SrZrO3 (space group Pnma), Ta substituting for Zr, 1 in 8
functional: r²SCAN
ΔE_sub: 2.61 eV

Al1 Co2 W1 (space group P4/mmm)
functional: EAM (force field)
incompressibility: 132 GPa

Nb1 Pt2, (110) thin film, t ≈ 10 Å, outermost Nb atoms replaced with Ti
functional: r²SCAN
theoretical band gap: 0.00 eV

Ag1 Cu1 P6 Si4 (space group Cm)
functional: r2SCAN+D4
V/N: 18.4 Å^3/atom

Mo2 V3 W3 (space group Immm)
functional: r2SCAN+rVV10+SOC
V/N: 14.6 Å^3/atom

Li1 O3 Ru1 (space group Pnma)
functional: LDA
density of states N(E) averaged over approximately EF ± 0.4 eV: 0.653 states/eV per atom

Ni3Cu5In4 (space group P-3m1), (10-10) surface, 7.4 Å film
functional: r²SCAN
E_surf: 1.22 J/m2

As1 Au1 K1 Rb1 (space group Ama2), (110) facet, 7.3 Å thin film
functional: HSE06
theoretical band gap: 0.00 eV

Na2TeO3 (space group P21/c), Se substituting for O (site 3 of 3), 1 in 24
functional: HSE06
theoretical widest gap in the density of states around EF: 4.166 eV
theoretical energy of the lowest unoccupied state relative to the highest occupied state: 4.166 eV

Al6 Cu3 Li1 Ni2 Zr6 (space group P-6)
functional: PBEsol
formation energy: -0.47 eV atom⁻¹

Ag2HgSnS2Se2 (space group C2), Au substituting for Ag, 25% Au
functional: PBEsol
theoretical widest gap in the density of states around EF: 0.431 eV
theoretical energy of the lowest unoccupied state relative to the highest occupied state: 0.431 eV

cubic perovskite TlMnCl3 (space group Pm-3m), neutral Tl vacancy, 30-atom cell, from the pure elements
functional: r²SCAN
defect formation enthalpy ΔHf: 2.77 eV

C7 Mo2 Si5 (space group R3m), phosphorus substitutional on silicon (PSi) (site 4 of 5), with 20% phosphorus
functional: WC
density of states N(E) averaged over approximately EF ± 0.4 eV: 0.280 states/eV per atom

Ca1 Li1 Sn1 (space group P-6m2), (11-20) facet, 7.3 Å thin film
functional: HSE06
density of states N(E) averaged over approximately EF ± 0.2 eV: 0.152 states/eV per atom

Cr2 Ir1 (space group Fd-3m)
functional: r²SCAN
lattice parameter a: 6.631 Å

Ge1 Sb2 Te4 (space group R-3m), (10-11) facet, 7.3 Å thin film
functional: LDA
remark: doubtful: it includes the strain energy of another functional's geometry
E_surf: 0.42 J/m2